Computed values

formula & space group & theory & atomic volume [Å³ per atom] \\
\hline
CsInPo2 & I4/mcm, No. 140 & r2SCAN+rVV10 & 41.1 \\